{"formula": "polar Pca2₁ phase of HfO₂ with 6.25 cat.% Lu and compensating vacancies on 1.56% of O sites", "case": "biaxially strained (-2%) (001) film, single Hf₃₀Lu₂O₆₃ SQS, coherent polarization reversal, O-crossing path through Pbcm (cation planes traversed)", "xc": "r2SCAN+rVV10", "average displacement of the anions with respect to the cations [angstrom]": 0.694, "path-averaged dynamical charge of the anion [e]": -1.98}
{"formula": "polar Pca2₁ ZrO₂ with cation-site fractions of 3.12% Mg and 6.25% Nb", "case": "fully relaxed, one Zr₂₉Nb₂MgO₆₄ SQS, uniform switching through the tetragonal P4_2/nmc structure", "xc": "r2SCAN+rVV10", "average displacement of the anions with respect to the cations [angstrom]": 0.566, "path-averaged dynamical charge of the anion [e]": -1.98}
{"formula": "polar Pca2₁ phase of ZrO₂ with 6.25 cat.% Lu and compensating vacancies on 1.56% of O sites", "case": "-2% biaxially strained (001) film, disorder represented by a single Zr₃₀Lu₂O₆₃ SQS, concerted polarization flip, polar and spacer layers exchanging roles", "xc": "r2SCAN+rVV10", "average displacement of the anions with respect to the cations [angstrom]": 0.558, "path-averaged dynamical charge of the anion [e]": -2.05}
{"formula": "polar Pca2₁ phase of ZrO₂ with 6.25 cat.% La and compensating vacancies on 1.56% of O sites", "case": "biaxially strained (-2%) (001) film, single Zr₃₀La₂O₆₃ SQS, coherent polarization reversal, O-crossing path through Pbcm (cation planes traversed)", "xc": "r2SCAN+rVV10", "average displacement of the anions with respect to the cations [angstrom]": 0.688, "path-averaged dynamical charge of the anion [e]": -1.97}